Computed values

Calculations on V3Pd/InP(110) with r2SCAN yield an interfacial energy γ of 0.26 J m⁻². Calculations on Sn on 4H-SiC(0001) with r2SCAN yield an interfacial energy γ of 1.66 J m⁻². Calculations on ZrGe2/Ge(110) with r2SCAN yield an interfacial energy γ of 1.13 J m⁻². With r2SCAN, we obtain for Sc5Si3/Si(001), with interfacial Te an interfacial energy γ of 0.74 J m⁻².